Simulation summary

formula	space group	system	theory	result
Zn3S2Se	I-4m2	-	PET-OMat-S (machine-learned potential)	shear modulus (Hill average) 31.29 GPa; Young's modulus (Hill average) 80.71 GPa; elastic constant C11 114.8 GPa; elastic constant C12 26.61 GPa; elastic constant C13 50.69 GPa; elastic constant C33 89.84 GPa
tetragonal PZT 50/50 (Pb2ZrTiO6)	P4/mmm, #123	under 5 GPa	HSE06	calculated band gap 3.32 eV
orthorhombic dicobalt germanide (Co2Ge)	Pnma, #62	-	SCAN	magnetic moment 0.57 μB/atom
trigonal SnGe5	P3m1, #156	under 6 GPa	TPSS	volume 23.6 Å³/atom